Calculated properties

[TM] Cs2KVCl6 (No. 225): DOS spin polarization near EF = 100 %, largest on-site spin moment = 1.845 μ_B
[HSE06+D3(BJ)] C8H5ClN4 (No. 2), at 1.5 GPa: theoretical electronic band gap = 3.66 eV
[GGA-PBEsol] Li2MgSnS4 (No. 7): electron effective mass = 0.41 mₑ
[r²SCAN] LaP (Fm-3m), on the lattice of AmP: theoretical electronic band gap = 0.00 eV